Relaxed structures from a DFT study of Ca on Ga's site next to a vacancy of Ga in Ga2O3 (C2/m)

They can include metastable forms and reference structures, such as a clean host or a free molecule. Learned potentials proposed many of the starting structures, and made any amorphous part.

A periodic cell (CaGa66O102, charge -3, net moment 1 μB), relaxed in HSE06:
169
Lattice="-3.3507 -4.5598 -11.2842 -1.3888 -12.1593 5.641 -10.8679 6.0797 -5.6454" pbc="T T T"
Ga -13.572 -1.517 -15.259
Ga -13.57 1.498 -15.244
O -13.064 -4.55 -13.531
O -13.08 -1.527 -13.493
O -13.104 1.442 -13.479
Ga -10.163 -3.006 -12.948
Ga -10.162 0.077 -12.939
O -9.197 -4.526 -12.651
O -9.201 -1.471 -12.66
Ga -13.394 -6.078 -12.406
Ga -13.407 -3.044 -12.356
Ga -13.405 -0.027 -12.293
O -11.563 -6.083 -11.737
O -11.529 -3.018 -11.675
O -5.375 -4.506 -11.632
O -11.495 -0.008 -11.639
O -7.359 -6.085 -11.051
O -13.598 -7.604 -10.971
O -13.588 -4.543 -10.986
O -7.455 -3.04 -10.92
O -13.573 -1.52 -10.91
Ga -11.74 -7.604 -10.271
Ga -11.732 -4.539 -10.284
Ga -11.681 -10.618 -10.211
Ga -5.682 -6.087 -10.204
Ga -5.582 -3.065 -10.25
Ga -11.65 -1.533 -10.221
Ga -11.631 1.523 -10.249
O -9.881 -7.568 -9.851
O -3.701 -6.093 -9.919
O -9.873 -4.589 -9.852
O -9.735 -1.566 -9.913
O -9.717 1.525 -9.898
Ga -8.796 -8.997 -9.629
Ga -8.791 -3.159 -9.626
Ga -8.772 -0.026 -9.629
O -12.011 -12.143 -9.073
O -12.027 -9.117 -9.081
O -5.873 -7.636 -9.069
O -11.921 -6.07 -9.15
O -5.888 -4.558 -9.051
O -12.018 -3.03 -9.085
O -5.899 -1.533 -9.115
O -11.971 -0.009 -9.082
O -11.971 2.994 -9.048
Ga -10.066 -6.073 -8.643
O -8.349 -12.141 -7.855
O -8.282 -9.114 -7.863
O -8.356 -6.085 -7.888
O -8.275 -3.058 -7.861
O -8.308 -0.035 -7.852
Ga -5.429 -13.681 -7.299
Ga -5.445 -10.65 -7.328
Ga -11.565 -8.954 -7.309
Ga -5.427 -7.613 -7.303
Ga -5.41 -4.568 -7.29
Ga -11.559 -3.208 -7.315
Ga -5.474 -1.532 -7.328
Ga -11.542 -0.08 -7.305
Ga -11.537 2.984 -7.281
O -4.444 -12.158 -7.005
O -10.584 -10.545 -7.035
O -4.446 -9.137 -7.035
O -10.501 -7.46 -7.017
O -4.449 -6.101 -6.995
O -10.495 -4.702 -7.018
O -4.451 -3.037 -7.023
O -10.573 -1.618 -7.033
O -10.551 1.454 -7.003
O -10.572 4.541 -7.013
Ga -8.677 -13.677 -6.688
Ga -8.682 -10.616 -6.701
Ga -8.568 -7.59 -6.708
Ga -8.557 -4.579 -6.704
Ga -2.513 -3.082 -6.684
Ga -8.673 -1.563 -6.699
Ga -8.656 1.485 -6.705
O -6.775 -13.657 -6.02
O -6.773 -10.651 -6.023
O -12.876 -9.173 -6.01
O -6.752 -7.599 -5.999
O -6.742 -4.568 -5.987
O -6.791 -1.536 -6.001
O -6.801 1.549 -6.001
O -12.696 -6.093 -5.731
Ga -10.807 -6.092 -5.486
O -8.85 -6.081 -5.36
O -8.829 -12.157 -5.295
O -8.814 -9.118 -5.284
O -2.696 -4.607 -5.254
O -8.806 -3.049 -5.281
O -8.815 -0.012 -5.292
O -2.666 -1.694 -5.23
O -8.847 3.046 -5.248
Ga -6.934 -12.159 -4.604
Ga -6.959 -9.108 -4.603
Ga -7.035 -6.066 -4.558
Ga -6.943 -3.024 -4.582
Ga -6.92 0 -4.602
Ga -6.944 3.049 -4.579
Ga -13.097 -7.595 -4.511
O -5.065 -15.231 -4.337
O -5.064 -9.071 -4.343
O -11.168 -7.576 -4.295
O -5.074 -6.058 -4.26
O -11.181 -4.612 -4.305
O -5.049 -3.04 -4.282
O -11.123 -1.567 -4.276
O -5.007 0.026 -4.309
O -11.148 1.494 -4.278
O -5.006 -12.152 -4.238
Ga -4.067 -13.731 -4.021
Ga -4.057 -10.575 -4.042
Ga -10.165 -9.043 -3.981
Ga -4.069 -7.568 -3.976
Ga -4.056 -4.552 -3.972
Ga -10.171 -3.152 -4.013
Ga -4.036 -1.52 -4.025
Ga -10.166 -0.032 -4.015
O -7.295 -10.625 -3.465
O -7.298 -7.597 -3.428
O -7.303 -4.539 -3.427
O -7.249 -1.498 -3.427
O -7.269 1.527 -3.44
O -3.469 -13.966 -2.356
O -3.489 -10.344 -2.363
O -3.592 -1.516 -2.27
O -9.731 -9.129 -2.189
O -3.626 -7.514 -2.206
O -3.614 -4.525 -2.195
O -9.735 -3.064 -2.235
O -3.635 1.529 -2.188
O -9.643 -6.106 -2.133
Ga -6.855 -10.636 -1.678
Ga -6.83 -7.595 -1.658
Ga -6.832 -4.543 -1.661
Ga -6.796 -1.502 -1.634
O -5.958 -12.164 -1.432
O -5.859 -9.115 -1.381
O -5.865 -6.067 -1.364
O -11.956 -4.573 -1.405
O -5.852 -3.041 -1.36
Ca -3.737 -12.155 -1.181
Ga -3.912 -9.066 -1.052
Ga -10.089 -7.652 -0.982
Ga -3.94 -6.031 -1.032
Ga -10.089 -4.532 -1.032
Ga -3.922 -2.975 -1.02
Ga -3.926 -0.051 -1.021
O -2.015 -9.085 -0.378
O -8.185 -7.577 -0.367
O -2.019 -6.091 -0.374
O -8.207 -4.594 -0.397
O -1.996 -3.118 -0.364
O -4.069 -10.467 0.427
O -4.088 -7.555 0.357
O -10.245 -6.09 0.399
O -4.095 -4.557 0.371
Ga -2.166 -7.623 1.011
Ga -2.195 -4.568 1.024
Ga -2.237 -10.667 1.125
O -6.431 -9.077 1.373
O -6.41 -6.02 1.367
Ga -5.433 -7.548 1.647
Ga -5.419 -10.6 1.664
O -2.523 -9.095 2.225
O -2.509 -6.101 2.18
O -2.684 -12.168 2.309
Ga -2.096 -12.176 4.015

A periodic cell (CaGa66O102, charge -1, net moment 1 μB), relaxed in HSE06:
169
Lattice="-3.3507 -4.5598 -11.2842 -1.3888 -12.1593 5.641 -10.8679 6.0797 -5.6454" pbc="T T T"
Ga -13.512 1.507 -15.277
O -13.066 -4.569 -13.482
O -13.069 -1.525 -13.502
O -13.058 1.519 -13.494
Ga -10.177 -0.009 -12.983
Ga -10.166 -3.056 -12.937
O -9.209 -1.529 -12.644
O -9.193 -4.544 -12.514
Ga -13.424 -3.036 -12.357
Ga -13.424 -6.1 -12.335
Ga -13.383 0.003 -12.333
O -5.318 -4.489 -11.654
O -11.505 -0.041 -11.658
O -11.525 -6.021 -11.608
O -11.517 -3.091 -11.627
O -7.315 -6.085 -11.06
O -13.534 -7.576 -10.929
O -13.679 -4.544 -10.934
O -7.403 -3.031 -10.905
O -13.558 -1.551 -10.922
Ga -11.708 -10.659 -10.272
Ga -11.904 -4.59 -10.28
Ga -5.489 -3.039 -10.267
Ga -11.638 -1.545 -10.261
Ga -11.602 -7.622 -10.185
Ga -5.625 -6.08 -10.232
Ga -11.682 1.514 -10.243
O -3.668 -6.075 -9.907
O -9.714 -1.599 -9.888
O -9.776 1.497 -9.934
O -9.834 -7.691 -9.756
Ga -8.834 -9.157 -9.732
Ga -8.785 -0.014 -9.634
Ga -8.574 -3.006 -9.511
O -9.165 -4.883 -9.438
O -12.062 -12.186 -9.105
O -12.168 -9.18 -9.118
O -12.063 -6.024 -9.093
O -5.882 -4.532 -9.076
O -11.907 -3.096 -9.105
O -5.908 -1.531 -9.076
O -11.988 -0.035 -9.101
O -12.002 3.035 -9.088
O -5.923 -7.59 -9.038
O -8.665 -5.467 -8.403
O -8.175 -9.43 -8.049
O -8.348 -12.238 -7.852
O -8.318 0.034 -7.854
O -8.289 -2.917 -7.732
Ga -11.656 -9.141 -7.361
Ga -5.464 -10.647 -7.328
Ga -5.365 -7.596 -7.288
Ga -11.642 -6.042 -7.315
Ga -5.404 -4.539 -7.315
Ga -11.572 -3.017 -7.297
Ga -5.451 -1.507 -7.301
Ga -11.573 0.008 -7.315
Ga -11.561 3.033 -7.309
Ca -8.657 -7.508 -7.184
O -10.61 -10.637 -7.066
O -4.452 -12.163 -7.034
O -4.441 -9.144 -7.032
O -10.81 -7.596 -7.025
O -4.409 -6.055 -7.019
O -10.594 -4.534 -6.997
O -4.436 -3.013 -7.016
O -10.578 -1.505 -7.012
O -10.566 1.511 -7.034
O -10.57 4.554 -7.037
Ga -8.675 -13.715 -6.678
Ga -8.672 -10.662 -6.737
Ga -2.533 -3.032 -6.691
Ga -8.665 1.56 -6.711
Ga -8.671 -1.411 -6.635
Ga -8.714 -4.36 -6.527
O -6.789 -4.555 -6.071
O -6.764 -13.684 -6.005
O -6.758 -10.681 -6.006
O -12.939 -9.153 -5.995
O -6.678 -7.557 -5.998
O -12.947 -6.026 -5.992
O -6.764 -1.485 -5.963
O -6.787 1.527 -6.009
O -8.837 -12.194 -5.287
O -8.821 -9.227 -5.32
O -8.826 -5.917 -5.349
O -2.697 -4.579 -5.275
O -2.693 -1.511 -5.295
O -8.832 0.018 -5.257
O -8.842 3.029 -5.3
O -8.823 -2.95 -5.2
Ga -6.994 -9.096 -4.663
Ga -6.943 -6.08 -4.664
Ga -6.954 -12.161 -4.606
Ga -13.055 -7.602 -4.602
Ga -6.933 0.009 -4.567
Ga -6.95 3.033 -4.617
Ga -6.918 -2.992 -4.533
O -4.985 -15.187 -4.256
O -5.04 -12.191 -4.261
O -5.076 -9.095 -4.272
O -11.138 -7.598 -4.29
O -5.027 -6.064 -4.278
O -11.164 -4.547 -4.283
O -5.019 -3.037 -4.308
O -11.161 -1.518 -4.281
O -5.03 0.007 -4.266
O -11.165 1.525 -4.263
Ga -10.149 -9.137 -4.051
Ga -3.987 -13.674 -3.976
Ga -4.149 -10.631 -3.965
Ga -4.06 -7.592 -3.997
Ga -10.148 -6.07 -4.044
Ga -4.038 -4.554 -3.974
Ga -4.035 -1.515 -4.007
Ga -10.192 0.007 -3.969
Ga -10.186 3.051 -4.003
Ga -10.204 -3.031 -3.942
O -7.344 -7.576 -3.48
O -7.256 -4.549 -3.47
O -7.263 -10.638 -3.449
O -7.237 -1.489 -3.368
O -7.281 1.518 -3.423
O -9.721 -9.117 -2.254
O -9.715 -6.068 -2.256
O -3.544 -1.53 -2.273
O -3.561 -13.658 -2.196
O -3.612 -10.621 -2.211
O -3.577 -7.601 -2.226
O -3.568 -4.539 -2.216
O -9.684 -3.032 -2.199
O -3.61 1.482 -2.182
Ga -6.839 -10.626 -1.673
Ga -6.852 -7.587 -1.71
Ga -6.825 -4.564 -1.684
Ga -6.786 -1.513 -1.571
O -5.849 -12.147 -1.372
O -5.858 -9.1 -1.392
O -5.835 -6.087 -1.426
O -11.935 -4.54 -1.396
O -5.838 -3.055 -1.371
Ga -10.054 -7.593 -1.107
Ga -3.922 -6.06 -1.07
Ga -10.033 -4.564 -1.056
Ga -3.946 -12.144 -1.037
Ga -3.954 -9.099 -1.043
Ga -3.913 -3 -1.009
Ga -3.885 -0.073 -1.018
O -2.052 -9.11 -0.378
O -8.192 -7.621 -0.409
O -2.038 -6.105 -0.387
O -8.175 -4.585 -0.401
O -1.984 -3.109 -0.349
O -10.239 -6.105 0.316
O -4.08 -4.592 0.314
O -4.113 -10.62 0.369
O -4.101 -7.606 0.355
Ga -2.217 -10.638 1.046
Ga -2.209 -7.598 1.021
Ga -2.224 -4.548 1.047
O -6.471 -6.15 1.282
O -6.436 -9.135 1.366
Ga -5.436 -10.638 1.684
Ga -5.445 -7.61 1.659
O -2.525 -12.16 2.2
O -2.541 -9.12 2.195
O -2.482 -6.095 2.171
Ga -2.051 -12.148 3.969
Ga -2.09 -9.12 3.974

A periodic cell (CaGa66O102, net moment 2 μB), relaxed in HSE06:
169
Lattice="-3.3507 -4.5598 -11.2842 -1.3888 -12.1593 5.641 -10.8679 6.0797 -5.6454" pbc="T T T"
Ga -13.595 1.51 -15.253
O -13.046 -4.561 -13.511
O -13.053 -1.515 -13.512
O -13.033 1.525 -13.512
Ga -10.179 -3.058 -12.946
Ga -10.179 -0.023 -12.941
O -9.191 -4.575 -12.667
O -9.198 -1.539 -12.643
Ga -13.408 -6.074 -12.357
Ga -13.389 -3.041 -12.349
Ga -13.389 0.008 -12.341
O -11.543 -6.093 -11.666
O -5.389 -4.552 -11.659
O -11.531 -3.035 -11.663
O -11.522 -0.009 -11.66
O -7.427 -6.067 -10.951
O -13.594 -7.624 -10.943
O -13.577 -4.559 -10.947
O -7.453 -3.063 -10.899
O -13.579 -1.511 -10.93
Ga -11.907 -10.627 -10.313
Ga -11.754 -7.597 -10.258
Ga -11.709 -4.543 -10.259
Ga -5.562 -6.109 -10.231
Ga -5.55 -3.055 -10.235
Ga -11.704 -1.515 -10.238
Ga -11.694 1.526 -10.232
O -9.813 -4.509 -9.974
O -9.826 -7.528 -9.866
O -3.657 -6.105 -9.909
O -9.796 -1.516 -9.907
O -9.78 1.512 -9.91
Ga -8.759 -5.985 -9.697
Ga -8.802 -3.025 -9.599
Ga -8.823 -0.008 -9.565
O -9.148 -10.272 -9.415
O -11.906 -12.1 -9.11
O -12.041 -9.174 -9.133
O -12.102 -6.055 -9.129
O -5.839 -4.566 -9.095
O -12.056 -3.028 -9.085
O -5.881 -1.54 -9.057
O -12.016 0.006 -9.084
O -12.004 3.051 -9.089
O -5.927 -7.61 -9.02
O -8.669 -9.681 -8.373
O -8.211 -5.83 -8.001
O -8.325 -2.991 -7.838
O -8.312 0.018 -7.819
O -8.304 -12.269 -7.726
Ga -5.465 -13.68 -7.307
Ga -5.417 -10.659 -7.311
Ga -11.643 -9.16 -7.341
Ga -5.34 -7.597 -7.273
Ga -11.653 -6.055 -7.348
Ga -5.455 -4.559 -7.309
Ga -11.565 -3.034 -7.315
Ga -5.438 -1.527 -7.283
Ga -11.551 -0.001 -7.308
Ga -11.57 3.04 -7.308
O -10.746 -7.607 -7.227
O -10.576 4.561 -7.054
O -4.445 -12.181 -7.016
O -10.598 -10.657 -6.996
O -4.41 -9.152 -7.027
Ca -8.601 -7.698 -6.99
O -4.412 -6.048 -7.026
O -10.601 -4.57 -7.048
O -4.445 -3.045 -7.019
O -10.562 -1.523 -7.024
O -10.566 1.526 -7.023
Ga -8.669 -4.543 -6.699
Ga -2.548 -3.042 -6.683
Ga -8.659 -1.506 -6.666
Ga -8.66 1.537 -6.675
Ga -8.681 -13.786 -6.631
Ga -8.723 -10.836 -6.511
O -6.773 -13.701 -5.974
O -6.789 -10.648 -6.049
O -12.926 -9.14 -6.004
O -12.93 -6.068 -5.997
O -6.758 -4.533 -5.992
O -6.774 -1.496 -5.989
O -6.757 1.555 -6.001
O -6.619 -7.64 -5.941
O -8.813 -9.292 -5.297
O -8.796 -5.979 -5.276
O -2.701 -4.56 -5.298
O -8.819 -3.022 -5.276
O -2.703 -1.52 -5.281
O -8.823 0.026 -5.266
O -8.815 3.058 -5.281
O -8.841 -12.243 -5.194
Ga -6.916 -12.194 -4.555
Ga -6.913 -9.121 -4.617
Ga -13.054 -7.597 -4.608
Ga -6.951 -6.088 -4.609
Ga -6.938 -3.053 -4.582
Ga -6.934 0.005 -4.589
Ga -6.894 3.062 -4.615
O -5.035 -15.19 -4.273
O -5.013 -12.16 -4.272
O -11.115 -7.606 -4.347
O -5.042 -6.081 -4.258
O -11.167 -4.557 -4.274
O -5.035 -3.024 -4.28
O -11.143 -1.527 -4.264
O -5.023 0.018 -4.272
O -11.198 1.517 -4.274
O -5.009 -9.134 -4.242
Ga -4.043 -13.683 -3.973
Ga -4.018 -10.643 -3.97
Ga -10.153 -9.137 -4.012
Ga -4.047 -7.593 -3.969
Ga -10.145 -6.07 -4.027
Ga -4.059 -4.556 -4.018
Ga -10.164 -3.048 -3.993
Ga -4.04 -1.514 -3.98
Ga -10.189 0.012 -3.992
Ga -10.183 3.019 -4.003
O -7.245 -10.653 -3.449
O -7.308 -7.612 -3.435
O -7.231 -4.559 -3.392
O -7.271 -1.52 -3.434
O -7.241 1.552 -3.448
O -3.571 -4.559 -2.276
O -3.57 -13.682 -2.203
O -3.582 -10.641 -2.191
O -9.703 -9.12 -2.226
O -3.618 -7.576 -2.185
O -9.73 -6.079 -2.229
O -9.705 -3.044 -2.219
O -3.605 -1.565 -2.208
O -3.591 1.482 -2.203
Ga -6.815 -10.641 -1.672
Ga -6.817 -7.596 -1.672
Ga -6.835 -1.531 -1.662
Ga -6.803 -4.574 -1.607
O -5.837 -12.164 -1.373
O -5.846 -9.118 -1.36
O -11.988 -4.556 -1.399
O -5.864 -6.098 -1.231
O -5.879 -3.035 -1.22
Ga -10.08 -7.609 -1.098
Ga -10.095 -4.553 -1.104
Ga -3.917 -0.053 -1.066
Ga -3.938 -12.159 -1.032
Ga -3.929 -9.104 -1.046
Ga -3.905 -6.02 -1.018
Ga -3.908 -3.107 -1.019
O -2.034 -9.127 -0.366
O -8.169 -7.551 -0.354
O -1.989 -6.143 -0.368
O -1.997 -2.981 -0.352
O -8.196 -4.599 -0.346
O -3.982 -4.558 0.232
O -10.328 -6.1 0.321
O -4.101 -10.628 0.367
O -4.066 -7.609 0.376
Ga -2.21 -10.634 1.046
Ga -2.164 -7.596 1.013
Ga -2.293 -4.563 1.066
O -6.362 -9.029 1.401
Ga -5.439 -10.614 1.661
Ga -5.229 -7.611 1.779
O -2.54 -12.166 2.194
O -2.567 -9.109 2.201
O -2.554 -6.109 2.215
Ga -2.098 -12.164 3.97

A periodic cell (CaGa66O102, charge +1, net moment 1 μB), relaxed in HSE06:
169
Lattice="-3.3507 -4.5598 -11.2842 -1.3888 -12.1593 5.641 -10.8679 6.0797 -5.6454" pbc="T T T"
Ga -13.532 1.489 -15.275
O -13.033 -4.572 -13.469
O -13.051 -1.523 -13.502
O -13.036 1.521 -13.507
Ga -10.146 -0.071 -12.97
Ga -10.161 -3.206 -12.897
O -9.212 -1.615 -12.638
Ga -13.36 -6.086 -12.332
O -9.141 -4.622 -12.345
Ga -13.386 -3.031 -12.347
Ga -13.354 0.005 -12.342
O -11.478 -0.039 -11.654
O -5.365 -4.565 -11.639
O -11.52 -3.099 -11.601
Ga -9.481 -6.249 -11.43
O -11.419 -6.005 -11.411
O -7.457 -6.162 -11.106
O -13.562 -7.572 -10.917
O -13.683 -4.568 -10.928
O -7.387 -3.033 -10.89
O -13.544 -1.547 -10.92
Ga -11.718 -10.659 -10.284
Ga -5.515 -3.058 -10.255
Ga -11.63 -1.551 -10.259
Ga -5.657 -6.108 -10.238
Ga -11.95 -4.588 -10.201
Ga -11.667 1.511 -10.237
Ga -11.742 -7.583 -10.14
Ga -8.881 -9.099 -9.973
O -9.816 -7.554 -10.004
O -3.692 -6.093 -9.894
O -9.712 -1.597 -9.872
O -9.757 1.51 -9.94
Ga -8.808 -0.011 -9.594
O -9.177 -4.892 -9.463
Ga -8.565 -2.987 -9.507
O -12.027 -12.176 -9.092
O -12.081 -9.162 -9.113
O -5.936 -4.576 -9.083
O -11.918 -3.087 -9.073
O -5.917 -1.549 -9.065
O -11.96 -0.035 -9.094
O -11.978 3.034 -9.08
O -5.989 -7.611 -9.024
O -12.134 -6.035 -8.997
O -8.696 -5.506 -8.436
O -8.339 -9.44 -8.155
O -8.381 -12.23 -7.824
O -8.324 0.038 -7.828
O -8.315 -2.941 -7.723
Ga -5.437 -13.676 -7.295
Ga -5.409 -10.66 -7.303
Ga -11.647 -9.169 -7.332
Ga -5.326 -7.595 -7.289
Ga -11.636 -6.064 -7.253
Ga -5.407 -4.55 -7.331
Ga -11.578 -3.021 -7.268
Ga -5.433 -1.51 -7.3
Ga -11.574 0.004 -7.302
Ga -11.532 3.041 -7.303
O -10.571 -10.658 -7.073
O -10.748 -7.622 -7.126
O -4.423 -12.172 -7.023
O -4.408 -9.144 -7.037
Ca -8.62 -7.474 -7.028
O -4.393 -6.05 -7.03
O -10.589 -4.546 -6.981
O -4.438 -3.031 -7.018
O -10.583 -1.509 -6.982
O -10.567 1.511 -7.003
O -10.554 4.561 -7.017
Ga -8.689 -13.753 -6.682
Ga -2.527 -3.041 -6.697
Ga -8.664 1.57 -6.699
Ga -8.696 -10.768 -6.594
Ga -8.678 -1.415 -6.626
Ga -8.738 -4.343 -6.489
O -6.792 -4.552 -6.073
O -6.776 -13.688 -6.002
O -6.782 -10.656 -6.046
O -12.923 -9.15 -5.992
O -6.644 -7.574 -5.992
O -12.944 -6.046 -5.959
O -6.756 -1.496 -5.984
O -6.777 1.53 -6.003
O -8.814 -9.226 -5.337
O -8.822 -5.908 -5.325
O -2.675 -4.581 -5.293
O -2.686 -1.522 -5.302
O -8.827 3.023 -5.279
O -8.845 -12.21 -5.247
O -8.829 -2.926 -5.173
O -8.821 0.003 -5.228
Ga -6.958 -12.19 -4.581
Ga -6.967 -9.102 -4.642
Ga -13.055 -7.598 -4.585
Ga -6.925 -6.085 -4.631
Ga -6.877 -3.041 -4.611
Ga -6.909 0.043 -4.619
Ga -6.945 3.029 -4.576
O -5.02 -15.212 -4.258
O -5.063 -12.195 -4.265
O -5.062 -9.11 -4.276
O -11.118 -7.587 -4.327
O -5.017 -6.08 -4.284
O -11.168 -4.53 -4.269
O -5.003 -3.043 -4.286
O -11.191 -1.492 -4.243
O -5.035 -0.015 -4.224
O -11.176 1.526 -4.241
Ga -4.038 -13.689 -3.975
Ga -4.148 -10.65 -3.955
Ga -10.142 -9.123 -4.039
Ga -4.044 -7.608 -4
Ga -10.157 -6.05 -4.017
Ga -4.02 -4.575 -4.013
Ga -4.014 -1.521 -4.012
Ga -10.181 3.051 -3.995
Ga -10.225 -3.008 -3.918
Ga -10.187 0.015 -3.95
O -7.264 -10.643 -3.457
O -7.338 -7.581 -3.473
O -7.243 -4.54 -3.487
O -7.278 -1.511 -3.43
O -7.237 1.485 -3.398
O -3.49 -4.592 -2.267
O -3.443 -1.534 -2.298
O -3.579 -13.672 -2.204
O -3.62 -10.63 -2.202
O -9.718 -9.11 -2.245
O -3.578 -7.614 -2.223
O -9.711 -6.061 -2.242
O -9.678 -3.022 -2.181
O -3.593 1.473 -2.201
Ga -6.83 -10.612 -1.677
Ga -6.841 -7.549 -1.696
Ga -6.843 -4.466 -1.706
O -5.851 -12.141 -1.36
O -5.861 -9.081 -1.393
O -5.845 -6.027 -1.421
O -11.95 -4.548 -1.371
O -5.749 -3.038 -1.381
Ga -3.815 -3.057 -1.162
Ga -10.038 -7.587 -1.094
Ga -3.924 -6.086 -1.096
Ga -10.037 -4.561 -1.053
Ga -3.861 -0.073 -1.089
Ga -3.941 -12.154 -1.038
Ga -3.959 -9.11 -1.036
O -2.063 -9.112 -0.356
O -8.184 -7.602 -0.395
O -2.038 -6.097 -0.361
O -8.174 -4.559 -0.396
O -1.992 -3.071 -0.344
O -10.24 -6.095 0.335
O -4.047 -4.592 0.272
O -4.115 -10.628 0.372
O -4.113 -7.591 0.363
Ga -2.235 -7.588 1.044
Ga -2.211 -4.561 1.047
Ga -2.227 -10.63 1.07
O -6.466 -6.102 1.296
O -6.426 -9.119 1.369
Ga -5.446 -10.635 1.67
Ga -5.446 -7.591 1.676
O -2.517 -12.158 2.219
O -2.558 -9.107 2.215
O -2.578 -6.061 2.219
Ga -2.06 -12.158 3.99

A periodic cell (CaGa66O102, charge +2, net moment 4 μB), relaxed in HSE06:
169
Lattice="-3.3507 -4.5598 -11.2842 -1.3888 -12.1593 5.641 -10.8679 6.0797 -5.6454" pbc="T T T"
Ga -13.517 1.533 -15.272
O -13.092 -4.579 -13.518
O -13.07 -1.509 -13.512
O -13.042 1.54 -13.503
Ga -10.13 -3.008 -13.009
Ga -10.162 0.046 -12.976
O -9.204 -4.537 -12.579
O -9.201 -1.482 -12.626
Ga -13.437 -6.095 -12.369
Ga -13.419 -3.029 -12.392
Ga -13.385 0.024 -12.367
O -11.5 -6.102 -11.743
O -11.502 -3.034 -11.747
O -11.509 0.008 -11.675
O -5.404 -4.549 -11.622
O -13.559 -7.563 -10.927
O -7.462 -6.067 -10.881
O -13.539 -4.577 -10.912
O -7.471 -3.047 -10.882
O -13.541 -1.57 -10.921
Ga -11.599 -4.56 -10.557
Ga -11.67 -7.662 -10.335
Ga -11.669 -1.437 -10.334
Ga -11.698 -10.646 -10.238
Ga -5.559 -6.081 -10.222
Ga -5.568 -3.044 -10.216
Ga -11.675 1.568 -10.235
O -3.646 -6.058 -9.913
O -9.773 1.495 -9.939
O -9.812 -7.57 -9.824
O -9.855 -4.567 -9.769
O -9.816 -1.556 -9.829
Ga -8.787 -9.104 -9.622
Ga -8.774 -6.07 -9.574
Ga -8.784 -3.059 -9.577
Ga -8.794 -0.023 -9.626
O -11.994 -6.048 -9.201
O -11.991 -3.06 -9.21
O -12.063 -12.145 -9.09
O -12.032 -9.091 -9.104
O -5.891 -7.605 -9.073
O -5.904 -4.564 -9.058
O -5.911 -1.525 -9.073
O -12.019 0.002 -9.102
O -11.977 3.093 -9.101
O -8.317 -9.095 -7.852
O -8.344 -0.027 -7.855
O -8.344 -12.139 -7.844
O -8.376 -6.04 -7.791
O -8.395 -3.087 -7.793
Ca -12.155 -4.542 -7.414
Ga -5.437 -13.691 -7.252
Ga -5.456 -10.655 -7.323
Ga -11.605 -9.055 -7.33
Ga -5.389 -7.613 -7.314
Ga -5.39 -4.565 -7.304
Ga -5.394 -1.517 -7.318
Ga -11.617 -0.041 -7.323
Ga -11.57 3.026 -7.313
O -4.454 -12.163 -7.012
O -10.593 -10.58 -7.04
O -4.438 -9.15 -7.027
O -10.542 -7.543 -6.974
O -4.413 -6.088 -7.012
O -4.423 -3.04 -7.017
O -10.564 -1.566 -6.974
O -10.605 1.484 -7.037
O -10.576 4.545 -7.012
Ga -8.676 -13.655 -6.68
Ga -8.678 -10.62 -6.693
Ga -8.561 -7.601 -6.656
Ga -2.525 -3.025 -6.687
Ga -8.582 -1.525 -6.663
Ga -8.69 1.509 -6.712
Ga -8.549 -4.565 -6.564
O -10.455 -4.569 -6.091
O -6.801 -13.69 -5.99
O -6.783 -10.655 -6.014
O -12.903 -9.085 -6.019
O -6.704 -7.631 -6.006
O -6.701 -4.561 -5.978
O -6.718 -1.495 -6.019
O -6.792 1.53 -6.028
O -13.043 -5.995 -5.893
O -8.85 -12.166 -5.278
O -8.803 -9.132 -5.285
O -2.668 -4.562 -5.284
O -2.725 -1.542 -5.266
O -8.817 0.009 -5.291
O -8.845 3.042 -5.304
O -8.657 -6.175 -5.232
O -8.668 -2.95 -5.237
O -10.797 -4.567 -4.696
Ga -6.96 -12.166 -4.597
Ga -6.92 -9.137 -4.595
Ga -13.056 -7.519 -4.647
Ga -6.84 -6.103 -4.551
Ga -6.845 -3.03 -4.57
Ga -6.942 0.006 -4.625
Ga -6.977 3.057 -4.624
O -11.091 -7.61 -4.452
O -11.099 -1.517 -4.446
O -5.036 -15.196 -4.279
O -5.041 -12.174 -4.289
O -5.014 -9.125 -4.284
O -4.964 -6.08 -4.264
O -11.163 1.539 -4.287
O -4.98 -3.045 -4.234
O -5.066 -0.016 -4.229
Ga -4.051 -13.685 -3.977
Ga -4.077 -10.656 -4.004
Ga -10.168 -9.157 -4.014
Ga -4.017 -7.616 -3.969
Ga -10.022 -6.193 -4.02
Ga -3.982 -4.56 -3.964
Ga -10.031 -2.939 -4.023
Ga -4.025 -1.504 -3.954
Ga -10.178 0.03 -4.015
Ga -10.182 3.061 -4.004
O -7.279 1.529 -3.468
O -7.278 -10.648 -3.443
O -7.24 -7.62 -3.425
O -7.244 -4.561 -3.432
O -7.255 -1.511 -3.444
O -3.583 -13.667 -2.212
O -3.562 -10.637 -2.229
O -9.747 -9.125 -2.235
O -3.583 -7.608 -2.197
O -9.759 -6.083 -2.241
O -3.555 -4.558 -2.187
O -9.774 -3.065 -2.242
O -3.603 -1.5 -2.172
O -3.639 1.538 -2.183
Ga -6.83 -10.64 -1.666
Ga -6.795 -4.561 -1.667
Ga -6.754 -1.518 -1.707
Ga -6.818 -7.603 -1.648
O -5.825 -12.148 -1.391
O -5.843 -9.123 -1.371
O -5.832 -6.082 -1.367
O -11.952 -4.566 -1.363
O -5.822 -3.044 -1.326
Ga -10.068 -7.616 -1.06
Ga -10.067 -4.581 -1.059
Ga -3.951 -12.186 -1.008
Ga -3.964 -9.083 -0.999
Ga -3.928 -6.083 -1.037
Ga -3.908 -3.04 -1.031
Ga -3.93 0.015 -1.015
O -8.189 -7.584 -0.383
O -2.048 -6.098 -0.367
O -8.175 -4.552 -0.401
O -2.04 -3.028 -0.357
O -2.183 -9.187 -0.244
O -10.219 -6.062 0.343
O -4.276 -10.628 0.39
O -4.135 -7.558 0.379
O -4.094 -4.546 0.376
Ga -2.202 -7.666 1
Ga -2.48 -10.635 1.069
Ga -2.207 -4.576 1.05
O -6.484 -9.068 1.397
O -6.448 -6.045 1.371
Ga -5.564 -10.613 1.704
Ga -5.461 -7.567 1.669
O -2.498 -6.123 2.178
O -2.475 -12.129 2.259
O -2.477 -9.146 2.257
Ga -2.08 -12.169 4.035
